optB88-vdW on rev-vdW-DF2 geometries run on bare α-Al2O3(0001), ordered monolayer of the amine C18H39N (R-NH2 → RNH2*, R = octadecyl), 3.41 molecules per nm², 2 per cell (remark: this kind of calculation missed its lab check; such changes were mostly too negative) finished: coating-induced work function change Δφ from the vacuum level shift under flat-band conditions = -2.09 eV
BEEF-vdW on rev-vdW-DF2 geometries run on bare Mo(110), ordered monolayer of the phosphonic acid C11H23O3P (R-PO(OH)2 → RPO3H* + ½ H2, R = undec-10-enyl), 4.09 molecules per nm², 2 per cell (remark: this kind of calculation missed its lab check; such changes were mostly too negative) finished: ΔΦ = -2.12 eV